Computed values

r2SCAN predicts that Si2GeC3 [Cm] (+0.8% (100) biaxial strain) has a longest Ge–X distance (X = first-shell neighbor) of 1.985 angstrom and a perpendicular strain ε⊥ along the (100) normal of -0.153 %.

r2SCAN predicts that ordered Cs2Cd0.5Zn0.5Ge [C2/m] (-3% (001) biaxial strain) has a longest Ge–X distance (X = first-shell neighbor) of 2.577 angstrom and a perpendicular strain ε⊥ along the (001) normal of 3.059 %.

r2SCAN gives Zr2Nb2Ge3 [C2/m] (+1.5% (001) biaxial strain) a longest Ge–X distance (X = first-shell neighbor) of 3.014 angstrom and a perpendicular strain ε⊥ along the (001) normal of -0.913 %.

HSE06 gives Cu2ZnGeS4 [Ama2] a longest Ge–X distance (X = first-shell neighbor) of 2.285 angstrom.

r2SCAN gives Ca2CuGe2 [C2/m] (ε_[100] = -1%, uniaxial) a longest Ge–X distance (X = first-shell neighbor) of 3.240 angstrom and an average strain perpendicular to the loading direction of 0.209 %.

r2SCAN predicts that Zr3Ni4Ge4 [Immm] (-2.4% (001) biaxial strain) has a longest Ge–X distance (X = first-shell neighbor) of 2.852 angstrom and a perpendicular strain ε⊥ along the (001) normal of 1.675 %.

r2SCAN predicts that C54 TiGe2 [Fddd] has a longest Ge–X distance (X = first-shell neighbor) of 2.913 angstrom.

PBEsol predicts that Co2Ge [Pnma] (ε_[010] = -0.8%, uniaxial) has a longest Ge–X distance (X = first-shell neighbor) of 2.640 angstrom and an average strain perpendicular to the loading direction of 0.246 %.

r2SCAN predicts that Pd8AuGe2 [C2/m] (+3% (001) biaxial strain) has a longest Ge–X distance (X = first-shell neighbor) of 2.735 angstrom and a perpendicular strain ε⊥ along the (001) normal of -3.185 %.

r2SCAN gives ordered Hf2TiSi0.5Ge1.5 [Amm2] (ε_[100] = -1.2%, uniaxial) a longest Ge–X distance (X = first-shell neighbor) of 2.823 angstrom and an average strain perpendicular to the loading direction of 0.330 %.

r2SCAN gives Hf3GeO [Cmcm] (-2.4% uniaxial strain along [100]) a longest Ge–X distance (X = first-shell neighbor) of 2.810 angstrom and an average strain perpendicular to the loading direction of 0.826 %.

r2SCAN predicts that La4FeCuCo2Ge8 [Cm] (at 5 GPa) has a longest Ge–X distance (X = first-shell neighbor) of 2.553 angstrom and a volumetric strain of -4.474 %.